Q: What does PBE+U give for NaYCr3O8 (space group P3m1)?
A: The a-axis lattice constant is 5.844 Å and the lattice constant c is 5.269 Å.